DFT results

Task: estimate the a constant relaxation time in r2SCAN with spin-orbit coupling result for alpha-NaFeO2-type KBiSe2 (temperature: 300, doping: 20).
Answer: thermopower at 300 K for electron doping of 10²⁰ cm⁻³ within the constant scattering time approximation -63 uV/K and thermopower at 300 K for hole doping of 10²⁰ cm⁻³ within the constant scattering time approximation 366 uV/K

Q: What does a constant relaxation time in LDA with spin-orbit coupling give for Li4CeSn2 (space group R-3m) (temperature: 300, doping: 20)?
A: The thermopower at 300 K for electron doping of 10²⁰ cm⁻³ within the constant scattering time approximation is 230 uV/K and the thermopower at 300 K for hole doping of 10²⁰ cm⁻³ within the constant scattering time approximation is 240 uV/K.

Task: estimate the a constant relaxation time in r2SCAN with spin-orbit coupling result for ordered Cs0.5Li0.5CdBi (space group P-3m1, trigonal) (temperature: 300, doping: 20).
Answer: thermopower at 300 K for electron doping of 10²⁰ cm⁻³ within the constant scattering time approximation -50 uV/K and thermopower at 300 K for hole doping of 10²⁰ cm⁻³ within the constant scattering time approximation 137 uV/K

Task: estimate the a constant relaxation time in r2SCAN with spin-orbit coupling result for Sr2BeN2 (space group I4/mmm, tetragonal) (temperature: 300, doping: 20).
Answer: thermopower at 300 K for electron doping of 10²⁰ cm⁻³ within the constant scattering time approximation -49 uV/K and thermopower at 300 K for hole doping of 10²⁰ cm⁻³ within the constant scattering time approximation 210 uV/K

Q: What does a constant relaxation time in r2SCAN with spin-orbit coupling give for YCuTe2 (space group P63mc, hexagonal) (temperature: 300, doping: 20)?
A: The thermopower at 300 K for electron doping of 10²⁰ cm⁻³ within the constant scattering time approximation is -179 uV/K and the thermopower at 300 K for hole doping of 10²⁰ cm⁻³ within the constant scattering time approximation is 75 uV/K.

Q: What does a constant relaxation time in r2SCAN with spin-orbit coupling give for HoZnBiO (space group P4/nmm) (temperature: 300, doping: 20)?
A: The thermopower at 300 K for electron doping of 10²⁰ cm⁻³ within the constant scattering time approximation is -15 uV/K and the thermopower at 300 K for hole doping of 10²⁰ cm⁻³ within the constant scattering time approximation is 3 uV/K.

Task: estimate the a constant relaxation time in PBE with spin-orbit coupling result for CaMgPb (space group P4/nmm, tetragonal) (temperature: 300, doping: 20).
Answer: thermopower at 300 K for electron doping of 10²⁰ cm⁻³ within the constant scattering time approximation -6 uV/K and thermopower at 300 K for hole doping of 10²⁰ cm⁻³ within the constant scattering time approximation -5 uV/K

Q: What does a constant relaxation time in r2SCAN with spin-orbit coupling give for NaLiHg2As2 (space group P-3m1) (temperature: 300, doping: 20)?
A: The thermopower at 300 K for electron doping of 10²⁰ cm⁻³ within the constant scattering time approximation is -48 uV/K and the thermopower at 300 K for hole doping of 10²⁰ cm⁻³ within the constant scattering time approximation is 39 uV/K.

Task: estimate the a constant relaxation time in LDA with spin-orbit coupling result for Sb4Te2Se (space group R-3m, rhombohedral) (temperature: 300, doping: 20).
Answer: thermopower at 300 K for electron doping of 10²⁰ cm⁻³ within the constant scattering time approximation -108 uV/K and thermopower at 300 K for hole doping of 10²⁰ cm⁻³ within the constant scattering time approximation 79 uV/K

Q: What does a constant relaxation time in r2SCAN with spin-orbit coupling give for TiRuRhIn (space group R-3m, rhombohedral) (temperature: 300, doping: 20)?
A: The thermopower at 300 K for electron doping of 10²⁰ cm⁻³ within the constant scattering time approximation is -7 uV/K and the thermopower at 300 K for hole doping of 10²⁰ cm⁻³ within the constant scattering time approximation is -4 uV/K.

Task: estimate the a constant relaxation time in r2SCAN with spin-orbit coupling result for ordered K0.5Li0.5CdBi (space group P-3m1, trigonal) (temperature: 300, doping: 20).
Answer: thermopower at 300 K for electron doping of 10²⁰ cm⁻³ within the constant scattering time approximation -39 uV/K and thermopower at 300 K for hole doping of 10²⁰ cm⁻³ within the constant scattering time approximation 143 uV/K

Task: estimate the a constant relaxation time in r2SCAN with spin-orbit coupling result for KCdAs (space group P4/nmm, tetragonal) (temperature: 300, doping: 20).
Answer: thermopower at 300 K for electron doping of 10²⁰ cm⁻³ within the constant scattering time approximation -51 uV/K and thermopower at 300 K for hole doping of 10²⁰ cm⁻³ within the constant scattering time approximation 143 uV/K

Q: What does a constant relaxation time in r2SCAN with spin-orbit coupling give for ordered LaAs0.25P0.75 (space group Pm-3m, cubic) (temperature: 300, doping: 20)?
A: The thermopower at 300 K for electron doping of 10²⁰ cm⁻³ within the constant scattering time approximation is -70 uV/K and the thermopower at 300 K for hole doping of 10²⁰ cm⁻³ within the constant scattering time approximation is 104 uV/K.